DFT results

According to PBEsol ΔSCF on r2SCAN+rVV10 geometries, a surface Hf atom (bonded to 7 O, and to F of the adsorbate; 4.5 Å below the adsorbate-free surface's top heavy atom) beside reacted F2 (split into 2 × F (on Hf)) on a-HfO$_{2}$ with F coverage of 6.7 nm⁻² (surface coverage 0.84 nm⁻²) (remark: its lab check passed, but had no case like this; one small patch, and a learned potential made the glass; the surface is metastable, as it has a lower form; its calibration, in a metal, may not carry over; other products may be lower; less sure for a transition metal in a compound) has a Hf 4f7/2 core-level binding energy (CLBE, from the surface's pre-adsorption vacuum level, aligned to one measured peak) of 21.69 eV.